Calculated properties

Q: What does HSE06 give for nitrogen-site germanium in GaN (charge +2, spin 3/2, about C3v symmetry, nucleus: Ga with 3 N at 1.90 Å and 1 Ge at 2.41 Å, 2.41 Å from the atom with the most spin) (remark: the isotropic part lacks core polarization)?
A: The ⁶⁹Ga isotropic hyperfine coupling is -59.9 MHz and the axial hyperfine coupling constant b of ⁶⁹Ga (with A∥ = a + 2b) is 15.3 MHz.

Task: estimate the DD-PBE0 on HSE06 geometries result for gallium-site silicon paired with a gallium vacancy in monoclinic Ga₂O₃ (charge -1, spin 1/2, on the Ga site with 4 O at a mean 1.84 Å and the Ga site with 4 O at a mean 1.84 Å, about Cs symmetry, nucleus: Ga with 4 O at 1.83 to 1.87 Å, 4.14 Å from the atom with the most spin, mean of 2 alike) (remark: this charge is never the stable one; the isotropic part lacks core polarization).
Answer: ⁶⁹Ga isotropic hyperfine coupling -5.01 MHz and axial hyperfine coupling constant b of ⁶⁹Ga (with A∥ = a + 2b) 0.71 MHz